| compound | space group | system | functional | remark | specific surface energy [J/m²] | measured |
|---|---|---|---|---|---|---|
| Ti | P4132 | (520) surface | DFT (r2SCAN) | - | 2.0 | Ti (phase not stated): mean surface energy = 1.7 J/m² (high temperature, printed temperature unit doubtful) |
| LaIrSi | P213 | (100) surface | DFT (r2SCAN) | - | 1.6 | - |
| CsMgCl3 (11-20) | P6_3/mmc | - | r2SCAN+rVV10 | - | 0.3 | - |
| Mg4AuHg3 (111) | P4/mmm | - | DFT (r2SCAN) | - | 0.7 | - |
| Sr2BiO4 (111) | Pbam | - | DFT (r2SCAN) | - | 0.7 | - |
| Ag2BeSnTe4 (211) | I-42m | - | r2SCAN+rVV10 | - | 0.4 | - |
| eta-Nb3Fe3N (100) | Fd-3m | - | DFT (r2SCAN) | - | 2.9 | - |
| Sr3CaTi4O12 | P4/mmm | (201) surface | DFT (r2SCAN) | - | 1.3 | - |
| B11 TiAu (111) | P4/nmm | - | DFT-PBEsol | - | 1.9 | - |
| BaY2O4 (100) | Pnma | - | r2SCAN+rVV10 | - | 1.2 | - |
| CaMgGeO4 | Pnma | (112) surface | DFT (r2SCAN) | perhaps lowered by a distortion | 1.2 | - |
| ScAsS (100) | Pnma | - | DFT (r2SCAN) | - | 0.6 | - |